Simulation summary

According to r2SCAN, orthorhombic CrCoIr₂ (#25) has a Cr 3d partial density of states at the Fermi level per eV per Cr atom of 0.72, a Co 3d partial density of states at the Fermi level per eV per Co atom of 0.95 and an Ir 5d partial density of states at the Fermi level per eV per Ir atom of 0.50. According to r2SCAN, tetragonal Pd₂AuGa (#123) has a Pd 4d partial density of states at the Fermi level per eV per Pd atom of 0.23, an Au 5d partial density of states at the Fermi level per eV per Au atom of 0.089, a Ga 4s partial density of states at the Fermi level per eV per Ga atom of 0.047 and a Ga 4p partial density of states at the Fermi level per eV per Ga atom of 0.34. At the r2SCAN level, rhombohedral TaFe₃ (#160) shows a Ta 5d partial density of states at the Fermi level per eV per Ta atom of 1.02 and a Fe 3d partial density of states at the Fermi level per eV per Fe atom of 0.52. According to r2SCAN, orthorhombic Mg₆Ag₂Al (#71) has an Ag 4d partial density of states at the Fermi level per eV per Ag atom of 0.027 and an Al 3p partial density of states at the Fermi level per eV per Al atom of 0.48. At the r2SCAN level, tetragonal Ta₅As₄ (#87) shows a Ta 5d partial density of states at the Fermi level per eV per Ta atom of 0.41, an As 4s partial density of states at the Fermi level per eV per As atom of 0.008 and an As 4p partial density of states at the Fermi level per eV per As atom of 0.11. At the r2SCAN level, Au3Sb2 (R-3m) shows an Au 5d partial density of states at the Fermi level per eV per Au atom of 0.12, a Sb 5s partial density of states at the Fermi level per eV per Sb atom of 0.033 and a Sb 5p partial density of states at the Fermi level per eV per Sb atom of 0.66. According to r2SCAN, Zr4NiGe (P4/mcc) has a Zr 4d partial density of states at the Fermi level per eV per Zr atom of 1.00, a Ni 3d partial density of states at the Fermi level per eV per Ni atom of 0.28, a Ge 4s partial density of states at the Fermi level per eV per Ge atom of 0.037 and a Ge 4p partial density of states at the Fermi level per eV per Ge atom of 0.19. According to r2SCAN, tetragonal Mg₂AuGe (#123) has an Au 5d partial density of states at the Fermi level per eV per Au atom of 0.070, a Ge 4s partial density of states at the Fermi level per eV per Ge atom of 0.043 and a Ge 4p partial density of states at the Fermi level per eV per Ge atom of 0.62. At the r2SCAN level, AlGe (P-1) shows an Al 3p partial density of states at the Fermi level per eV per Al atom of 0.009, a Ge 4s partial density of states at the Fermi level per eV per Ge atom of 0.006 and a Ge 4p partial density of states at the Fermi level per eV per Ge atom of 0.020. According to r2SCAN+rVV10, monoclinic Y₆Sn₂AsTe₃ (#12) has an Y 4d partial density of states at the Fermi level per eV per Y atom of 0.33, a Sn 5s partial density of states at the Fermi level per eV per Sn atom of 0.001, a Sn 5p partial density of states at the Fermi level per eV per Sn atom of 0.13, an As 4s partial density of states at the Fermi level per eV per As atom of 0.002, an As 4p partial density of states at the Fermi level per eV per As atom of 0.038 and a Te 5s partial density of states at the Fermi level per eV per Te atom of 0.002. According to r2SCAN, tetragonal VCrCo (#129) has a V 3d partial density of states at the Fermi level per eV per V atom of 0.72, a Cr 3d partial density of states at the Fermi level per eV per Cr atom of 0.33 and a Co 3d partial density of states at the Fermi level per eV per Co atom of 0.93. According to r2SCAN, orthorhombic Ni₄GaGe₃ (#26) has a Ni 3d partial density of states at the Fermi level per eV per Ni atom of 0.47, a Ga 4s partial density of states at the Fermi level per eV per Ga atom of 0.041, a Ga 4p partial density of states at the Fermi level per eV per Ga atom of 0.23, a Ge 4s partial density of states at the Fermi level per eV per Ge atom of 0.045 and a Ge 4p partial density of states at the Fermi level per eV per Ge atom of 0.26.